monoclinic ordered Hf0.5Ti0.5Ni (#11); r2SCAN meta-GGA; CIELAB lightness L* 78; a* coordinate in CIELAB color space 0.00; colour coordinate b* 2; chroma (C*_ab) 2
monoclinic Tl2GdP2S7 (#12); r²SCAN+rVV10; hole effective density of states (Nv) at 300 K 6e+19 cm⁻³; valence-band separation E_v1 − E_v2 within the VBM spin channel 0.01 eV; separation of the valence-band edges of the two spin channels 0.05 eV
BaAlUO5 (C2/c); HSE06 hybrid DFT; maximum absolute site-projected moment within U spheres 0.87 μB
Mg4IrBi (C2/c); r2SCAN meta-GGA; plasma energy 2.46 eV; rms Fermi velocity ⟨v_F²⟩^(1/2) 3.84 ×10⁵ m/s; ρ·λ 33.5 ×10⁻¹⁶ Ω m²; ω_p,min 1.94 eV; largest principal plasma frequency 2.87 eV; best-axis ρλ 26.0 ×10⁻¹⁶ Ω m²
orthorhombic Ca4AgAu3 (#25); r2SCAN meta-GGA; interband imaginary permittivity ε″ at 0.5 eV 34; interband imaginary permittivity ε″ at 0.75 eV 38; interband imaginary permittivity ε″ at 1 eV 27; interband imaginary permittivity ε″ at 1.25 eV 18; interband imaginary permittivity ε″ at 1.5 eV 12; interband imaginary permittivity ε″ at 2 eV 8.3
monoclinic Sc2Pd3Ag4 (#12); r2SCAN meta-GGA; average volume of scandium atoms by Bader partitioning 10.6 Å3; average volume of palladium atoms by Bader partitioning 19.4 Å3; average volume of silver atoms by Bader partitioning 18.2 Å3
Sr2Au3Zn5 (Ibam); r2SCAN meta-GGA; average volume of strontium atoms by Bader partitioning 19.0 Å3; average volume of gold atoms by Bader partitioning 28.1 Å3; average volume of zinc atoms by Bader partitioning 17.3 Å3
triclinic MgTi8O16 (#1); r²SCAN+U; average volume of magnesium atoms by Bader partitioning 4.3 Å3; average volume of titanium atoms by Bader partitioning 7.4 Å3; average volume of oxygen atoms by Bader partitioning 13.3 Å3
Bi3Mn2O7 (P21); r²SCAN+U; effective mass of electrons 1.30 m₀
tetragonal Hf2TiInC (#123); r2SCAN meta-GGA; bulk modulus 150 GPa
monoclinic Na2NiCl5 (#11); r²SCAN+U+rVV10 shifted to the HSE06 gap; refractive index n_b at 589 nm 1.82; 589 nm index of refraction with vibration direction approximately normal to (100) 1.78; n(589 nm) at 6° from c 1.98
tetragonal HfNiRhZn (#119); r2SCAN meta-GGA; volume-normalised absorption cross-section of a small spherical particle in water over 400–700 nm 15 μm²/μm³; volume-normalised absorption cross-section of a small spherical particle in water over 700–1350 nm 4.6 μm²/μm³
Y5Ga3 (P63/mcm); r2SCAN meta-GGA; plasma energy 1.73 eV; rms Fermi velocity ⟨v_F²⟩^(1/2) 1.78 ×10⁵ m/s; ρ·λ 33.8 ×10⁻¹⁶ Ω m²; ω_p,min 1.45 eV; largest principal plasma frequency 2.18 eV; best-axis ρλ 21.5 ×10⁻¹⁶ Ω m²
trigonal RbLiTeCl6 (#149); r²SCAN+rVV10 shifted to the HSE06 gap; direct optical absorption onset E_onset at 1 μm⁻¹ 3.88 eV; calculated E_onset − E_g 0.01 eV; direct optical absorption onset E_onset at 10 μm⁻¹ 3.92 eV; direct absorption coefficient at 589 nm 0.00 per μm; theoretical maximum power conversion efficiency of a 0.5 μm thick solar cell from direct absorption 0.1 %
monoclinic Sr8Mn2PtN8 (#12); r2SCAN meta-GGA; second-order elastic constant C44 34.4 GPa; second-order elastic constant C55 35.2 GPa; second-order elastic constant C66 30.1 GPa; second-order elastic constant C15 5.4 GPa; second-order elastic constant C25 -1.8 GPa; second-order elastic constant C35 -2.4 GPa
monoclinic K2CoPt2S4 (#12); HSE06 hybrid DFT; calculated minimum vertical gap between the valence and conduction bands 2.13 eV; calculated E_gap with SO coupling 1.90 eV